Simulation summary

Y₄TiO₄Se₄(010) surface (C2/m, no. 12), Se (out of Y₄TiO₄Se₄) termination above Y₄TiO₄Se₃ (out of Y₄TiO₄Se₄) and Y₄TiO₄Se₄, from the bulk band edges by DFT-r2SCAN => EA 5.11 eV